Computed values

DFT-HSE06 predicts that the (010) face of α-PbO2 (slab thickness = 5.9 Å) has a calculated min. direct gap of 1.536 eV.
DFT-r2SCAN predicts that a neutral indium vacancy (V_In) (site 1 of 7) in In7N2P2Sb3 (R3m) (supercell of 42 atoms) has a density of states within about 0.4 eV of the Fermi energy of 0.178 states/eV per atom.
PBEsol+DMFT gives NbW3Se5Te3 (P1) a maximum long-time d-shell magnetic moment in the paramagnetic phase of 0.158 μ_B and an instantaneous d-shell moment (maximum over sites) of 1.704 μ_B.
PET-OMat-S (machine-learned potential) predicts that the Ir-Pt-Ni compound IrPt3Ni3 (R-3) has a bulk modulus B0 of 223 GPa.